Calculated properties

formula & system & theory & remark & result \\
\hline
Sb adatom defect on a suspended 1T-ZrS$_{2}$ monolayer & - & HSE06 hybrid DFT & not checked against measurements & binding energy of the free neutral atom to the sheet (positive if bound) 0.56 eV \\
C on Si's site near the interface of nitrided SiO2 on the polar faces of 4H-SiC & 3.9 Å into the 4H-SiC from interface 2, the C face, (000-1), of 4H-SiC against nitrided SiO2, at a site bonded to 4 C & r2SCAN meta-GGA & one site in one model; one charge is only metastable; the same calculation in HSE06 missed its lab check & position of the +1/0 charge transition level relative to the valence-band maximum of 4H-SiC -0.44 eV; position of the 0/-1 charge transition level relative to the valence-band maximum of 4H-SiC 3.10 eV; position of the 0/-2 charge transition level relative to the valence-band maximum of 4H-SiC 2.87 eV; position of the -1/-2 charge transition level relative to the valence-band maximum of 4H-SiC 2.65 eV \\
bare GaAs(110) & C atom (bonded to O and 2 C, and to As of the surface) of intact adsorbed hexafluoroacetylacetone (enol), coverage 0.74 per nm² & PBEsol ΔSCF on r²SCAN+rVV10 geometries & its lab check passed, but had no case like this & C 1s BE (vs. E$_{vac}$ of the adsorbate-free surface, one-point calibration to experiment) 291.51 eV \\
clean β-Ga$_{2}$O$_{3}$(010) surface & C atom (bonded to 3 H and Si; C-Si 1.85 Å) of intact adsorbed SiMe2(NMe2)2, coverage = 0.73/nm2 & PBEsol ΔSCF on r²SCAN+rVV10 geometries & its lab check passed, but had no case like this; the surface is metastable, as it has a lower form; at best metastable, as a reacted form is lower & C 1s BE (vs. E$_{vac}$ of the adsorbate-free surface, one-point calibration to experiment) 290.50 eV \\
surface reaction SiH$_{2}$Cl$_{2}$(ads) → SiHCl$_{2}$(ads) + H(ads) on Co/Si-terminated CoSi(100) with 13.7 Si adatoms per nm² & surface cell area 1.17 nm² & rev-vdW-DF2 & this method missed its lab check on clean surfaces' barriers & E$_{TS}$ − E$_{IS}$, with the adsorbed reactant as initial state 0.45 eV; reverse barrier height, E$_{b}$,rev, from products at infinite separation on the surface 1.43 eV; transition-state energy referenced to the vapour-phase reactant 0.04 eV \\
Si–F bond-breaking reaction of Si(OH)$_{3}$-F with water in the aqueous phase & no explicit water beyond the model, etchant concentration 1 mol·L⁻¹, associative mechanism & DLPNO-CCSD(T)/CBS//B3LYP-D4 plus ωB97M-V/SMD solvation & this method missed its lab check; the change with temperature is unreliable & log10 of the pseudo-first-order Eyring rate constant per bond in s⁻¹ at 80 °C in pure water -9.0; log10 of the pseudo-first-order Eyring rate constant per bond in s⁻¹ at 160 °C in pure water -6.0 \\
bare molybdenum (110) substrate & band of the skeletal bend at B bonded to two F and Mo (the lower in wavenumber of 2 such; one mode per cell) at the reacting site before the step F* + BF2* → BF3 (earlier: BF3 dissociates at its bond to F), cell area 1.1 nm² & DFT (PBEsol) & such values missed their lab check in r2SCAN+rVV10 & harmonic normal-mode frequency 386 cm⁻¹ \\
InF$_{3}$ (01$\bar{1}$2) & ligand transfer F* + BCl3 → Cl* + BFCl2, which hands Cl to a top In atom (originally bonded to 6 F; already with 2 Cl in place of as many F), 1.17 nm² surface cell & RPBE//r²SCAN+rVV10 & r2SCAN+rVV10 missed its lab check on barriers; other bonds change too; the product has a lower form; the saddle may be that of another motion & maximum energy climb along the path through desorption, from any state to a later one 0.90 eV \\
Ge–Si bond cleavage in GeH$_{2}$(SiH$_{3}$)-SiH$_{3}$ (a cluster model of SiGe) by HF in aqueous solution & no further explicit waters, etchant at 1 mol/L, direct path with no adduct & DLPNO-CCSD(T)/CBS//B3LYP-D4 plus ωB97M-V/SMD solvation & this method missed its lab check & complexation free energy at 25 °C (reactant complex minus separated reactants) 23.0 kJ/mol; G(TS) − G(separated reactants) at 25 °C for forming Ge-F, breaking Ge-Si and transferring H 210.1 kJ/mol; free energy of the product complex with respect to the isolated reactants at 25 °C 2.8 kJ/mol \\
amorphous Al3O3N & reaction Al-N + NH3 → Al-NH2 + H-N of one molecule with one Al-N bond, at one 1.92 Å bond picked as typical, with the attacked Al bonded to 2 O and 2 N, and the leaving N to 4 Al at angles of 100°, 101° and 113° to the bond & transition-state theory on r²SCAN+rVV10 & not checked against measurements; a learned potential made the glass; other bonds change too; the search is unsure in glasses with a metal; includes the molecule's move from another atom, where it may react more easily; rough, as the saddle's unstable mode wasn't resolved; no tunnelling or back reaction & decadic logarithm of the rate coefficient in s⁻¹ for a molecule in the site neighbouring the bond at 400 °C -0.3; decadic logarithm of the rate coefficient in s⁻¹ for a molecule in the site neighbouring the bond at 900 °C 5.6 \\
OH-terminated amorphous SiO$_{2}$ (4.1 OH nm⁻²) & band of the symmetric C-H stretch of CH3 bonded to C (the lower in wavenumber of 2 such; one mode per cell) at the reacting site before the step (O)2Hf(NEtMe)2* + H2O → (O)2Hf(NEtMe)(OH)* + HNEtMe (earlier: Hf(NEtMe)4 binds at O-H and loses NEtMe as HNEtMe, then the grafted group loses NEtMe as HNEtMe to another O-H), cell area 1.5 nm² & DFT (PBEsol) & not checked against measurements; one small patch, and a learned potential made the glass; rough, from few k-points & in-plane infrared intensity I$_{x}$ + I$_{y}$ per cell 0.2 km/mol \\
single Bi adatom on bare CoSi2(111), ending in a Si-Co-Si trilayer & - & RPBE & the same calculation in r2SCAN+rVV10 missed its lab check on barriers & E$_{a}$ for hopping along the fast-diffusion direction 0.656 eV \\